Relaxed structures from a DFT study of Hf on Al's site in InAl3P4 (P-43m)

They can include metastable forms and reference structures, such as a clean host or a free molecule. Learned potentials proposed many of the starting structures, and made any amorphous part.

A periodic cell (Al17HfIn6P24, charge +1), relaxed in r2SCAN with forces of up to 0.10 eV/Å left:
48
Lattice="-5.5794 -5.5794 5.5794 -5.5794 5.5794 5.5794 -5.5794 0 -11.1589" pbc="T T T"
P -7.116 1.398 -6.987
Al -8.332 -2.772 -5.608
In -5.539 -0.018 -5.561
Al -8.411 2.807 -5.548
P -9.633 -4.177 -4.167
P -7.026 -1.457 -4.124
P -9.715 1.453 -4.109
Hf -11.164 -2.776 -2.784
Al -8.315 0.044 -2.808
Al -2.79 -0.015 -2.79
Al -11.16 2.796 -2.789
P -7.023 -4.126 -1.459
P -4.122 -1.461 -1.455
P -12.608 1.457 -1.47
P -7.009 1.472 -1.452
P -9.695 4.115 -1.461
P -9.609 -1.402 -1.406
Al -8.318 -2.811 0.035
In -11.174 0.026 0.018
In -5.579 -0.011 -0.004
In -0.045 -0.017 -0.02
Al -8.36 2.787 -0.002
P -12.599 -1.475 1.446
P -9.686 -4.124 1.458
P -7.026 -1.447 1.472
P -9.693 1.459 1.455
P -4.138 1.452 1.459
P -7.037 4.121 1.453
Al -11.143 -2.793 2.782
Al -5.596 -2.793 2.798
Al -13.905 -0.037 2.811
Al -8.37 -0.001 2.789
Al -2.837 -0.039 2.768
Al -11.147 2.788 2.791
Al -5.594 2.788 2.788
P -7.055 -4.123 4.12
P -4.143 -1.475 4.136
P -9.714 -1.447 4.106
P -7.048 1.459 4.123
P -4.137 4.123 4.125
Al -8.424 -2.812 5.544
In -11.159 -0.008 5.582
In -5.57 0.024 5.56
Al -8.379 2.787 5.581
P -7.132 -1.403 6.985
P -9.729 1.473 7.033
P -7.044 4.115 7.04
Al -8.425 0.042 8.387

A periodic cell (Al17HfIn6P24, charge -1), relaxed in r2SCAN with forces of up to 0.12 eV/Å left:
48
Lattice="-5.5794 -5.5794 5.5794 -5.5794 5.5794 5.5794 -5.5794 0 -11.1589" pbc="T T T"
P -9.703 -1.508 -7.02
P -7.191 1.324 -6.904
Al -8.324 -2.806 -5.556
In -11.113 0.022 -5.609
In -5.523 -0.039 -5.559
In -11.115 -5.556 -5.548
Al -8.411 2.813 -5.539
P -9.654 -4.112 -4.1
P -7.012 -1.457 -4.109
P -9.717 1.449 -4.085
Hf -11.383 -2.786 -2.792
Al -8.335 -0.003 -2.781
Al -2.78 -0.001 -2.794
Al -11.175 2.784 -2.78
P -9.643 -1.479 -1.469
P -4.111 -1.455 -1.457
P -7.024 1.469 -1.455
P -9.678 4.126 -1.485
P -7.006 -4.126 -1.443
P -12.603 1.442 -1.442
Al -8.322 -2.777 0.006
In -11.105 -0.033 -0.024
In -5.579 -0.007 -0.011
Al -8.362 2.8 -0.005
P -9.683 -4.11 1.448
P -12.604 -1.454 1.434
P -7.033 4.135 1.443
P -7.029 -1.436 1.472
P -4.133 1.444 1.452
P -9.697 1.479 1.46
Al -11.165 -2.782 2.769
Al -5.606 -2.794 2.803
Al -2.821 -0.05 2.765
Al -13.897 0.005 2.778
Al -8.37 0.018 2.785
Al -11.145 2.792 2.802
Al -5.586 2.788 2.775
P -7.035 -4.147 4.134
P -9.716 -1.46 4.088
P -7.034 1.463 4.117
P -4.127 4.109 4.109
Al -8.403 -2.831 5.536
In -11.127 -0.002 5.579
Al -8.357 2.789 5.584
P -7.198 -1.321 6.9
P -9.724 1.492 7.044
P -7.027 4.123 7.029
Al -8.405 0.052 8.398

A periodic cell (Al17HfIn6P24, charge -1, atomic moments summing to 0.9 μB), relaxed in r2SCAN:
48
Lattice="-5.5794 -5.5794 5.5794 -5.5794 5.5794 5.5794 -5.5794 0 -11.1589" pbc="T T T"
P -7.042 -1.445 -9.694
P -9.724 -1.501 -7.011
P -7.17 1.374 -6.95
In -11.137 -5.571 -5.558
Al -8.319 -2.801 -5.589
In -11.156 -0.009 -5.575
In -5.56 -0.007 -5.588
Al -8.423 2.789 -5.544
P -9.611 -4.156 -4.158
P -7.012 -1.456 -4.123
P -9.73 1.445 -4.09
Hf -11.223 -2.786 -2.788
Al -8.322 0.021 -2.788
Al -2.787 -0.004 -2.79
Al -11.169 2.791 -2.785
P -4.119 -1.459 -1.453
P -12.599 1.441 -1.468
P -7.003 1.485 -1.466
P -9.687 4.128 -1.477
P -7.014 -4.137 -1.445
P -9.595 -1.419 -1.425
Al -8.316 -2.78 0.017
In -11.12 -0.014 -0.018
In -5.585 -0.005 -0.008
Al -8.362 2.796 -0.012
P -9.676 -4.125 1.439
P -12.599 -1.473 1.421
P -7.025 -1.442 1.481
P -4.138 1.442 1.451
P -9.695 1.479 1.46
P -7.035 4.125 1.45
Al -11.145 -2.786 2.751
Al -5.618 -2.795 2.821
Al -13.898 -0.02 2.766
Al -8.369 0.016 2.787
Al -2.839 -0.045 2.803
Al -11.153 2.789 2.798
Al -5.588 2.783 2.783
P -7.059 -4.142 4.146
P -9.719 -1.455 4.085
P -7.04 1.463 4.128
P -4.138 4.114 4.118
Al -8.418 -2.797 5.546
In -11.139 -0.006 5.581
Al -8.366 2.793 5.593
P -7.181 -1.372 6.962
P -9.745 1.497 7.045
Al -8.421 0.046 8.374

A periodic cell (Al17HfIn6P24, charge -3), relaxed in r2SCAN:
48
Lattice="-5.5794 -5.5794 5.5794 -5.5794 5.5794 5.5794 -5.5794 0 -11.1589" pbc="T T T"
In -5.6 0.022 -11.095
P -7.049 -1.465 -9.671
Al -8.376 0.021 -8.352
P -9.679 -1.475 -7.02
P -7.092 1.47 -7.004
Al -8.258 -2.781 -5.636
In -5.579 0.039 -5.597
Al -8.423 2.771 -5.577
In -11.152 -0.045 -5.541
P -9.497 -4.173 -4.235
P -7 -1.471 -4.13
P -9.695 1.422 -4.105
Hf -11.156 -2.796 -2.942
Al -8.348 -0.028 -2.788
Al -2.782 -0.009 -2.793
Al -11.138 2.763 -2.795
Al -5.579 2.776 -2.82
P -6.993 -4.13 -1.452
P -4.104 -1.463 -1.456
P -12.564 1.411 -1.499
P -7.02 1.46 -1.469
P -9.697 4.14 -1.471
P -9.614 -1.484 -1.421
Al -8.308 -2.804 0.025
In -11.139 -0.057 -0.011
In -5.588 -0.013 -0.007
Al -8.368 2.794 -0.024
P -9.67 -4.123 1.449
P -12.625 -1.505 1.43
P -4.146 1.441 1.445
P -9.677 1.457 1.44
P -7.039 4.118 1.443
P -7.011 -1.453 1.491
Al -5.576 -2.785 2.817
Al -13.89 -0.029 2.799
Al -8.357 0.015 2.791
Al -11.124 2.778 2.784
Al -5.594 2.775 2.787
P -7.036 -4.137 4.122
P -9.732 -1.45 4.066
P -7.02 1.445 4.137
P -4.17 4.121 4.134
Al -8.456 -2.838 5.511
In -11.135 -0.01 5.588
Al -8.352 2.783 5.592
P -7.236 -1.417 6.926
P -9.716 1.48 7.039
Al -8.418 0.012 8.391

A periodic cell (Al17HfIn6P24, charge -3, atomic moments summing to 0.9 μB), relaxed in r2SCAN with forces of up to 0.10 eV/Å left:
48
Lattice="-5.5794 -5.5794 5.5794 -5.5794 5.5794 5.5794 -5.5794 0 -11.1589" pbc="T T T"
P -7.033 -1.441 -9.689
P -9.695 -1.51 -7.008
P -7.158 1.402 -6.985
Al -8.288 -2.817 -5.606
In -11.169 -0.045 -5.567
In -5.576 0.015 -5.617
Al -8.434 2.764 -5.574
In -11.138 -5.551 -5.55
P -9.564 -4.16 -4.178
P -6.996 -1.473 -4.135
P -9.719 1.417 -4.103
Hf -11.164 -2.787 -2.795
Al -8.312 0.001 -2.802
Al -2.783 -0.007 -2.798
Al -11.155 2.769 -2.8
P -4.11 -1.465 -1.458
P -12.579 1.413 -1.491
P -7.007 1.485 -1.471
P -9.691 4.134 -1.49
P -6.994 -4.142 -1.448
P -9.549 -1.432 -1.41
Al -8.295 -2.804 0.025
In -11.124 -0.057 -0.03
In -5.594 -0.011 -0.019
Al -8.367 2.803 -0.025
P -9.671 -4.131 1.436
P -12.615 -1.505 1.411
P -4.148 1.439 1.436
P -9.691 1.469 1.438
P -7.03 4.12 1.441
P -7.011 -1.451 1.491
Al -11.142 -2.795 2.747
Al -5.59 -2.799 2.816
Al -13.887 -0.027 2.766
Al -8.361 0.026 2.778
Al -2.836 -0.026 2.801
Al -11.136 2.779 2.79
Al -5.586 2.777 2.775
P -7.056 -4.133 4.132
P -9.712 -1.455 4.063
P -7.03 1.464 4.126
P -4.149 4.111 4.119
Al -8.428 -2.807 5.537
In -11.122 -0.013 5.575
Al -8.352 2.795 5.591
P -7.18 -1.421 6.966
P -9.724 1.489 7.035
Al -8.41 0.012 8.363

A periodic cell (Al17HfIn6P24, charge -3, atomic moments summing to 1.4 μB), relaxed in r2SCAN with forces of up to 0.11 eV/Å left:
48
Lattice="-5.5794 -5.5794 5.5794 -5.5794 5.5794 5.5794 -5.5794 0 -11.1589" pbc="T T T"
P -7.036 -1.45 -9.694
P -9.706 -1.499 -7.01
P -7.153 1.379 -6.967
Al -8.304 -2.818 -5.605
In -5.582 -0.006 -5.593
Al -8.419 2.758 -5.572
P -9.567 -4.199 -4.209
P -7.018 -1.475 -4.112
P -9.721 1.434 -4.107
Hf -11.15 -2.83 -2.798
Al -8.341 0.012 -2.781
Al -2.782 -0.008 -2.797
Al -11.152 2.774 -2.799
P -4.113 -1.458 -1.458
P -12.58 1.434 -1.49
P -7.01 1.485 -1.468
P -9.689 4.125 -1.48
P -7.017 -4.141 -1.45
P -9.584 -1.431 -1.406
Al -8.323 -2.786 0.022
In -16.721 -0.006 -0.003
In -11.118 -0.021 -0.021
In -5.59 -0.006 -0.016
Al -8.371 2.796 -0.018
P -9.681 -4.139 1.44
P -12.596 -1.5 1.414
P -4.131 1.438 1.434
P -7.029 4.126 1.441
P -7.008 -1.446 1.49
P -9.697 1.475 1.457
Al -11.14 -2.797 2.751
Al -5.584 -2.797 2.815
Al -13.889 -0.034 2.763
Al -8.359 0.024 2.782
Al -2.836 -0.029 2.803
Al -11.151 2.779 2.798
Al -5.574 2.78 2.766
P -7.045 -4.137 4.127
P -9.712 -1.447 4.072
P -7.026 1.476 4.108
P -4.128 4.104 4.097
Al -8.403 -2.784 5.546
In -11.132 -0.007 5.572
In -5.602 -0.019 5.582
Al -8.352 2.797 5.583
P -7.135 -1.428 6.969
P -9.717 1.484 7.03
Al -8.386 0.013 8.342

A periodic cell (Al17HfIn6P24, charge -2, atomic moments summing to 0.6 μB), relaxed in r2SCAN with forces of up to 0.14 eV/Å left:
48
Lattice="-5.5794 -5.5794 5.5794 -5.5794 5.5794 5.5794 -5.5794 0 -11.1589" pbc="T T T"
P -9.721 -1.507 -7.013
P -7.182 1.375 -6.94
Al -8.313 -2.795 -5.584
In -11.149 -0.012 -5.571
In -5.552 -0.012 -5.591
In -11.13 -5.546 -5.541
Al -8.432 2.796 -5.546
P -9.6 -4.138 -4.143
P -7.003 -1.455 -4.123
P -9.733 1.442 -4.083
Hf -11.252 -2.791 -2.791
Al -8.322 0.006 -2.79
Al -2.787 0.001 -2.794
Al -11.179 2.789 -2.788
P -4.112 -1.459 -1.454
P -12.601 1.436 -1.465
P -7.01 1.48 -1.463
P -9.688 4.13 -1.484
P -7.005 -4.132 -1.443
P -9.591 -1.444 -1.438
Al -8.306 -2.78 0.022
In -11.122 -0.048 -0.036
In -5.581 0 -0.01
Al -8.362 2.805 -0.013
P -9.681 -4.118 1.441
P -12.61 -1.477 1.421
P -9.701 1.474 1.445
P -7.035 4.128 1.449
P -7.024 -1.436 1.482
P -1.464 -1.44 1.461
P -4.136 1.443 1.454
Al -11.154 -2.781 2.758
Al -5.62 -2.799 2.818
Al -13.89 -0.019 2.77
Al -8.374 0.024 2.782
Al -2.832 -0.04 2.802
Al -11.142 2.79 2.797
Al -5.589 2.778 2.784
P -7.061 -4.141 4.146
P -9.721 -1.455 4.082
P -7.04 1.459 4.127
P -4.143 4.119 4.12
Al -8.418 -2.807 5.547
In -11.132 0 5.582
Al -8.361 2.784 5.594
P -7.191 -1.366 6.954
P -9.743 1.502 7.048
Al -8.417 0.047 8.378

A periodic cell (Al17HfIn6P24, charge -2, atomic moments summing to 1.1 μB), relaxed in r2SCAN:
48
Lattice="-5.5794 -5.5794 5.5794 -5.5794 5.5794 5.5794 -5.5794 0 -11.1589" pbc="T T T"
P -7.042 -1.437 -9.683
P -9.711 -1.498 -6.996
P -7.158 1.4 -6.982
In -11.148 -5.558 -5.557
Al -8.308 -2.82 -5.595
In -5.589 0.019 -5.602
Al -8.436 2.761 -5.567
P -9.589 -4.168 -4.171
P -7.012 -1.467 -4.124
P -9.725 1.429 -4.095
Hf -11.159 -2.774 -2.78
Al -8.316 0.024 -2.788
Al -2.79 -0.005 -2.789
Al -11.162 2.778 -2.791
P -4.122 -1.456 -1.453
P -12.594 1.427 -1.485
P -7.005 1.495 -1.462
P -9.7 4.136 -1.476
P -7.011 -4.138 -1.443
P -9.563 -1.402 -1.394
Al -8.313 -2.791 0.025
In -11.132 -0.018 -0.011
In -5.599 -0.012 -0.007
Al -8.373 2.808 -0.017
P -9.679 -4.129 1.44
P -12.614 -1.494 1.416
P -4.153 1.445 1.445
P -7.021 -1.448 1.498
P -9.697 1.482 1.455
P -7.037 4.126 1.452
Al -11.145 -2.785 2.748
Al -5.6 -2.787 2.829
Al -13.9 -0.022 2.771
Al -8.369 0.022 2.788
Al -2.849 -0.024 2.811
Al -11.155 2.788 2.798
Al -5.589 2.788 2.784
P -7.064 -4.127 4.141
P -9.718 -1.448 4.076
P -7.043 1.477 4.128
P -4.151 4.116 4.123
Al -8.428 -2.787 5.554
In -11.137 -0.014 5.581
In -5.604 -0.022 5.592
Al -8.365 2.809 5.598
P -7.173 -1.409 6.98
P -9.738 1.495 7.039
Al -8.424 0.023 8.362

A periodic cell (Al17HfIn6P24, atomic moments summing to 0.6 μB), relaxed in r2SCAN with forces of up to 0.11 eV/Å left:
48
Lattice="-5.5794 -5.5794 5.5794 -5.5794 5.5794 5.5794 -5.5794 0 -11.1589" pbc="T T T"
P -7.139 1.363 -6.983
Al -8.342 -2.792 -5.589
In -5.555 -0.017 -5.585
Al -8.402 2.784 -5.565
P -9.607 -4.214 -4.169
P -7.02 -1.452 -4.127
P -9.716 1.457 -4.111
Hf -11.163 -2.786 -2.787
Al -2.791 -0.006 -2.789
Al -8.304 0.057 -2.8
Al -11.163 2.795 -2.79
P -7.022 -4.139 -1.455
P -4.128 -1.459 -1.46
P -12.61 1.461 -1.466
P -6.992 1.493 -1.46
P -9.685 4.113 -1.467
P -9.585 -1.37 -1.419
Al -8.331 -2.79 0.012
In -11.152 0.013 -0.005
In -5.584 -0.006 -0.008
Al -8.357 2.792 -0.003
P -9.681 -4.131 1.438
P -12.577 -1.491 1.423
P -1.476 -1.463 1.465
P -7.035 -1.441 1.47
P -4.139 1.44 1.46
P -9.697 1.467 1.453
P -7.032 4.125 1.46
Al -11.123 -2.789 2.766
Al -5.623 -2.79 2.812
Al -13.885 -0.053 2.781
Al -2.855 -0.056 2.801
Al -8.37 0.012 2.789
Al -11.159 2.785 2.789
Al -5.583 2.787 2.791
P -7.062 -4.131 4.145
P -9.705 -1.445 4.105
P -7.042 1.465 4.127
P -4.136 4.125 4.125
P -4.166 -1.496 4.153
Al -8.412 -2.791 5.57
In -11.153 -0.008 5.582
In -5.586 0.009 5.581
Al -8.382 2.791 5.584
In -5.6 5.561 5.581
P -7.156 -1.371 6.996
P -9.752 1.494 7.039
Al -8.436 0.059 8.375

A periodic cell (Al35HfIn12P48, charge +1), relaxed in r2SCAN:
96
Lattice="5.5794 11.1589 5.5794 5.5794 5.5794 -11.1589 -5.5794 11.1589 -5.5794" pbc="T T T"
P 4.108 12.62 -12.619
P 1.455 15.282 -12.614
Al 2.792 13.952 -11.152
In 0.026 16.721 -11.126
Al 2.834 19.516 -11.118
P 4.054 9.761 -9.756
P 1.443 12.632 -9.707
P -1.464 15.286 -9.706
P 4.127 15.289 -9.707
P 1.462 18.203 -9.69
P 7.038 18.201 -9.698
P 4.14 20.874 -9.693
P 7.041 23.782 -9.695
Hf 5.582 8.365 -8.363
Al 2.746 11.197 -8.35
Al 0 13.965 -8.373
Al 5.579 13.96 -8.37
Al 2.797 16.735 -8.362
Al 5.579 19.526 -8.369
Al 2.787 22.312 -8.364
Al 8.363 22.31 -8.372
Al 5.577 25.104 -8.368
P -1.447 12.622 -7.056
P 4.032 6.981 -6.981
P 1.443 9.709 -7.033
P 7.11 9.769 -6.976
P 4.113 12.632 -7.043
P 1.451 15.291 -7.037
P 7.03 15.287 -7.032
P 4.116 18.205 -7.04
P 1.451 20.865 -7.032
P 7.016 20.87 -7.041
P 4.11 23.785 -7.042
Al -2.79 8.369 -5.576
In -0.003 11.177 -5.576
In 5.544 11.201 -5.55
Al 8.361 13.949 -5.583
Al -2.745 13.978 -5.619
Al 2.781 13.961 -5.577
In 5.565 16.742 -5.585
In 0.009 16.757 -5.584
Al 2.788 19.533 -5.579
Al 8.324 19.514 -5.613
In 5.567 22.329 -5.582
Al 2.74 8.393 -5.538
P -4.039 12.562 -4.18
P 1.439 7.033 -4.108
P -1.439 9.694 -4.131
P 4.121 9.704 -4.121
P 1.462 12.618 -4.122
P 7.038 12.621 -4.114
P -1.443 15.291 -4.128
P 4.121 15.285 -4.127
P 9.7 15.281 -4.124
P 1.464 18.199 -4.122
P 7.024 18.198 -4.122
P 4.123 20.869 -4.127
Al 2.792 5.585 -2.792
Al -0.001 8.371 -2.78
Al 5.578 8.374 -2.781
Al -2.744 11.121 -2.769
Al 2.781 11.156 -2.783
Al 5.562 13.945 -2.788
Al 0.011 13.952 -2.79
Al 2.787 16.735 -2.79
Al 8.316 16.695 -2.809
Al -2.742 16.779 -2.807
Al 0.014 19.539 -2.796
Al 5.566 19.532 -2.79
Al 2.79 22.323 -2.797
P 1.453 4.129 -1.459
P 4.117 7.042 -1.46
P -1.451 12.622 -1.458
P 4.11 12.616 -1.46
P 1.454 15.286 -1.453
P -1.439 18.22 -1.455
P 4.112 18.202 -1.462
P 1.464 20.87 -1.455
P 1.452 9.701 -1.45
P 7.007 15.272 -1.447
In 0.029 5.623 -0.027
Al 2.799 8.381 0.001
In 0.009 11.166 0.004
In 5.576 11.17 -0.003
Al 2.786 13.95 0
Al 8.36 13.949 -0.001
In 0.008 16.749 0
In 5.563 16.749 0
P 1.465 7.049 1.462
P 4.132 9.71 1.457
P 7.033 12.62 1.46
P 4.12 15.284 1.454
Al 2.782 11.152 2.783
Al 5.577 13.954 2.782
P 4.111 12.625 4.11
In 5.547 11.142 5.546

A periodic cell (Al35HfIn12P48, atomic moments summing to 0.5 μB), relaxed in r2SCAN:
96
Lattice="5.5794 11.1589 5.5794 5.5794 5.5794 -11.1589 -5.5794 11.1589 -5.5794" pbc="T T T"
Al 0 13.946 -13.947
P 4.108 12.611 -12.612
P 1.455 15.286 -12.618
Al 2.786 13.951 -11.16
In 0.003 16.744 -11.163
Al 2.841 19.523 -11.124
P 4.012 9.762 -9.772
P 1.439 12.638 -9.714
P -1.461 15.293 -9.71
P 4.13 15.283 -9.712
P 1.463 18.198 -9.704
P 4.15 20.869 -9.69
Hf 5.584 8.393 -8.368
Al -2.78 11.16 -8.374
Al 2.737 11.184 -8.368
Al 5.581 13.947 -8.374
Al 0.002 13.967 -8.387
Al 2.793 16.733 -8.376
Al 5.581 19.524 -8.371
Al 2.79 22.31 -8.37
Al 8.364 22.306 -8.368
P -1.428 12.619 -7.07
P 4.115 12.614 -7.051
P 4.014 6.986 -6.993
P 1.443 9.702 -7.03
P 7.152 9.769 -6.966
P 1.457 15.287 -7.044
P 7.032 15.28 -7.035
P 4.118 18.196 -7.048
P 9.692 18.198 -7.038
P 1.452 20.861 -7.037
P 7.008 20.865 -7.049
P 4.108 23.783 -7.041
Al -2.783 8.369 -5.574
In 0 11.167 -5.581
In 5.564 11.167 -5.575
Al -2.742 13.942 -5.614
Al 2.785 13.946 -5.589
Al 8.371 13.95 -5.58
In 5.567 16.735 -5.585
In 11.15 16.742 -5.578
In 0.013 16.752 -5.588
Al 2.793 19.528 -5.586
Al 8.317 19.52 -5.611
In 5.57 22.327 -5.584
Al 2.74 8.356 -5.544
P -4.016 12.562 -4.172
P 1.43 7.019 -4.09
P -1.424 9.683 -4.127
P 4.117 9.694 -4.131
P 1.465 12.613 -4.125
P 7.036 12.614 -4.121
P -1.434 15.289 -4.138
P 4.117 15.273 -4.132
P 9.702 15.283 -4.121
P 1.469 18.201 -4.122
P 7.022 18.182 -4.123
P 4.126 20.861 -4.131
Al 0 2.787 -2.786
Al 2.787 5.572 -2.786
Al -0.004 8.353 -2.774
Al 5.579 8.369 -2.795
Al -2.749 11.12 -2.792
Al 2.783 11.142 -2.792
Al 0.009 13.947 -2.795
Al 5.561 13.935 -2.792
Al 2.79 16.729 -2.793
Al 8.325 16.694 -2.784
Al -2.73 16.769 -2.793
Al 0.027 19.546 -2.79
Al 5.574 19.524 -2.79
P 1.459 4.115 -1.45
P 4.122 7.037 -1.464
P 1.456 9.689 -1.452
P -1.444 12.612 -1.46
P 4.106 12.607 -1.466
P 1.455 15.282 -1.453
P -1.425 18.228 -1.456
P 4.114 18.194 -1.462
P 6.997 15.257 -1.447
P 1.47 20.877 -1.448
In 0.013 5.589 -0.008
Al 2.798 8.367 0.002
In 0.014 11.159 -0.001
In 5.578 11.166 -0.007
Al 2.787 13.943 0
Al 8.36 13.949 0.003
In 0.01 16.748 0
In 5.566 16.74 0.005
P 1.468 7.032 1.463
P 4.136 9.703 1.454
P 1.463 12.613 1.463
P 7.035 12.612 1.461
P 4.12 15.274 1.458
P 1.466 18.2 1.464
Al 2.793 11.148 2.788

A periodic cell (Al17HfIn6P24, charge +1), relaxed in HSE06 with forces of up to 0.12 eV/Å left:
48
Lattice="-5.5794 -5.5794 5.5794 -5.5794 5.5794 5.5794 -5.5794 0 -11.1589" pbc="T T T"
P -7.124 1.382 -6.968
Al -8.325 -2.77 -5.611
In -5.537 -0.029 -5.558
Al -8.418 2.808 -5.544
P -9.622 -4.192 -4.184
P -7.025 -1.455 -4.12
P -9.719 1.452 -4.109
Hf -11.164 -2.78 -2.785
Al -8.315 0.048 -2.807
Al -2.791 -0.01 -2.791
Al -11.162 2.796 -2.789
P -7.022 -4.129 -1.455
P -4.121 -1.457 -1.456
P -12.605 1.453 -1.467
P -7.009 1.472 -1.453
P -9.693 4.114 -1.463
P -9.601 -1.389 -1.39
Al -8.314 -2.812 0.041
In -11.173 0.029 0.027
In -5.58 -0.011 -0.009
Al -8.359 2.788 -0.001
P -12.599 -1.475 1.444
P -9.692 -4.126 1.455
P -1.467 -1.462 1.461
P -7.024 -1.442 1.471
P -4.14 1.448 1.454
P -9.693 1.462 1.456
P -7.037 4.124 1.454
Al -11.144 -2.792 2.783
Al -5.599 -2.793 2.796
Al -13.9 -0.038 2.811
Al -8.37 0.002 2.79
Al -2.841 -0.039 2.769
Al -11.147 2.787 2.795
Al -5.594 2.786 2.784
P -7.05 -4.127 4.125
P -4.143 -1.478 4.135
P -9.715 -1.444 4.107
P -7.048 1.462 4.124
P -4.136 4.122 4.12
Al -8.427 -2.812 5.54
In -5.566 0.029 5.55
In -11.159 -0.011 5.583
Al -8.381 2.788 5.582
In -5.622 5.552 5.556
P -7.138 -1.386 6.968
P -9.733 1.472 7.032
Al -8.427 0.048 8.386

A periodic cell (Al17HfIn6P24, net moment 1 μB), relaxed in HSE06:
48
Lattice="-5.5794 -5.5794 5.5794 -5.5794 5.5794 5.5794 -5.5794 0 -11.1589" pbc="T T T"
P -7.153 1.376 -6.982
Al -8.332 -2.793 -5.598
In -5.563 -0.007 -5.584
Al -8.409 2.785 -5.555
P -9.593 -4.199 -4.171
P -7.019 -1.455 -4.125
P -9.722 1.453 -4.108
Hf -11.165 -2.78 -2.785
Al -2.792 -0.008 -2.789
Al -8.308 0.053 -2.798
Al -11.161 2.793 -2.789
P -7.023 -4.127 -1.463
P -4.126 -1.459 -1.455
P -12.602 1.456 -1.471
P -6.992 1.485 -1.455
P -9.695 4.123 -1.466
P -9.567 -1.387 -1.41
Al -8.32 -2.793 0.027
In -11.15 0.002 -0.013
In -5.577 -0.003 0
In -0.017 -0.007 0.003
Al -8.361 2.794 -0.01
P -9.684 -4.132 1.443
P -12.578 -1.488 1.428
P -9.697 1.459 1.443
P -1.466 -1.456 1.466
P -7.025 -1.44 1.477
P -4.139 1.452 1.466
P -7.036 4.123 1.455
Al -11.129 -2.792 2.769
Al -5.613 -2.791 2.811
Al -2.853 -0.05 2.799
Al -13.889 -0.048 2.781
Al -8.371 0.012 2.79
Al -11.149 2.786 2.785
Al -5.595 2.786 2.795
P -7.057 -4.133 4.136
P -9.715 -1.442 4.103
P -7.047 1.461 4.138
P -4.142 4.122 4.127
P -4.161 -1.49 4.154
Al -8.422 -2.795 5.554
In -11.162 -0.003 5.577
In -5.591 0.002 5.588
Al -8.381 2.795 5.592
P -7.176 -1.384 6.986
P -9.749 1.485 7.037
Al -8.433 0.052 8.378

A periodic cell (Al17HfIn6P24, charge -3, net moment 2 μB), relaxed in HSE06:
48
Lattice="-5.5794 -5.5794 5.5794 -5.5794 5.5794 5.5794 -5.5794 0 -11.1589" pbc="T T T"
P -7.039 -1.455 -9.692
P -9.705 -1.51 -7.02
P -7.169 1.403 -6.977
Al -8.297 -2.803 -5.606
In -11.157 -0.055 -5.558
In -5.57 0.008 -5.625
Al -8.426 2.781 -5.571
In -11.144 -5.555 -5.538
P -9.557 -4.155 -4.179
P -6.997 -1.471 -4.134
P -9.713 1.426 -4.112
Hf -11.173 -2.793 -2.797
Al -8.318 0.002 -2.803
Al -2.783 -0.006 -2.802
Al -11.152 2.766 -2.801
P -7.005 -4.133 -1.463
P -4.113 -1.455 -1.457
P -12.58 1.425 -1.483
P -7.007 1.487 -1.478
P -9.685 4.12 -1.484
P -9.54 -1.443 -1.411
Al -8.303 -2.811 0.031
In -11.131 -0.066 -0.043
In -5.59 0.003 -0.019
Al -8.363 2.796 -0.018
P -9.686 -4.139 1.436
P -12.599 -1.505 1.421
P -4.143 1.446 1.449
P -9.704 1.455 1.426
P -7.024 4.126 1.438
P -7.012 -1.439 1.482
Al -11.13 -2.788 2.76
Al -5.596 -2.798 2.804
Al -13.893 -0.032 2.766
Al -8.364 0.031 2.777
Al -2.831 -0.029 2.799
Al -11.132 2.782 2.785
Al -5.593 2.776 2.784
P -7.039 -4.147 4.128
P -9.707 -1.442 4.081
P -7.023 1.448 4.138
P -4.153 4.116 4.121
Al -8.417 -2.822 5.532
In -11.13 0.005 5.573
Al -8.356 2.79 5.584
P -7.192 -1.422 6.957
P -9.718 1.488 7.042
Al -8.402 0.014 8.37

A periodic cell (Al17HfIn6P24, charge -2, net moment 3 μB), relaxed in HSE06:
48
Lattice="-5.5794 -5.5794 5.5794 -5.5794 5.5794 5.5794 -5.5794 0 -11.1589" pbc="T T T"
P -7.042 -1.45 -9.684
P -9.713 -1.499 -7.01
P -7.162 1.4 -6.978
In -11.157 -5.56 -5.552
Al -8.317 -2.812 -5.594
In -11.171 -0.033 -5.565
In -5.58 0.019 -5.604
Al -8.423 2.77 -5.563
P -9.586 -4.167 -4.172
P -7.012 -1.465 -4.128
P -9.721 1.432 -4.104
Hf -11.167 -2.772 -2.782
Al -8.319 0.024 -2.79
Al -2.792 -0.008 -2.791
Al -11.16 2.769 -2.79
P -7.01 -4.128 -1.454
P -4.129 -1.451 -1.45
P -12.599 1.433 -1.479
P -7.009 1.498 -1.464
P -9.7 4.131 -1.474
P -9.552 -1.408 -1.389
Al -8.319 -2.802 0.03
In -11.142 -0.027 -0.018
In -5.599 0.001 -0.007
Al -8.375 2.808 -0.014
P -9.688 -4.133 1.448
P -12.605 -1.492 1.428
P -9.701 1.469 1.443
P -7.032 4.13 1.448
P -7.026 -1.439 1.489
P -4.154 1.453 1.456
Al -11.14 -2.781 2.76
Al -5.605 -2.784 2.818
Al -13.903 -0.021 2.774
Al -8.369 0.025 2.79
Al -2.842 -0.023 2.804
Al -11.148 2.79 2.787
Al -5.595 2.791 2.793
P -7.053 -4.136 4.132
P -9.714 -1.441 4.089
P -7.037 1.466 4.141
P -4.151 4.115 4.13
Al -8.422 -2.804 5.547
In -11.14 0.001 5.581
Al -8.367 2.808 5.593
P -7.189 -1.41 6.965
P -9.732 1.498 7.044
Al -8.421 0.022 8.367
